Computed values

Crystal	Space group	Case	Theory	Result
Mn3Cu2	I4/mmm	(101) surface	DFT-r2SCAN	workfunction 3.99 eV
Sc4O	Cmce	-	DFT-r2SCAN	enthalpy of formation -1.27 eV/atom
As4Te4	P21/c	-	r2SCAN+rVV10	rigidity modulus 8 GPa; Young's modulus E 20 GPa
KCo3Os4O12	Im-3	(100) surface	DFT-r2SCAN	workfunction 4.76 eV